Formula, Case, Functional, Remark, Result
an N vacancy near the interface of SiO2 on the polar faces of GaN, "0.7 Å into the GaN from interface 2, the N face, (000-1), of GaN against SiO2, at a site bonded to 3 Ga + 1 Si", HISS, one site in one model; a metastable level in HSE06; the defect moves or rebonds away from this site; the same calculation in HSE06 missed its lab check, transition level above valence band of GaN (+2/+1) 0.51 eV
an N vacancy with added 2 H near the interface of Si3N4 on the polar faces of GaN, "1.4 Å into the amorphous Si3N4 from interface 2, the N face, (000-1), of GaN against Si3N4", TASK, one site in one model; the passivant doesn't stay bonded at the defect; the same calculation in HSE06 missed its lab check, transition level above valence band of GaN (+3/+1) 1.20 eV
Ga vacancy near the GaN(0001)/HfO₂ interface, "0.9 Å into the GaN from interface 1, the Ga face, (0001), of GaN against HfO2, at a site bonded to 3 N + 1 O", HISS, one site in one model; the same calculation in HSE06 missed its lab check, transition level above valence band of GaN (-2/-3) 2.58 eV
near-interfacial nitrogen vacancy in the Al₂O₃/GaN(0001) system, "0.9 Å into the GaN from interface 2, the N face, (000-1), of GaN against Al2O3", HISS, one site in one model; includes a wider rearrangement of the stack; a lower state of another sort isn't counted; the same calculation in HSE06 missed its lab check, transition level above valence band of GaN (+3/+1) 0.96 eV